When In substituting for Sn (9-fold site) in Y3NiSn5 [P31m] (1 in 15) is calculated with DFT-HSE06, the density of states within about 0.4 eV of the Fermi level is 0.459 states/eV per atom.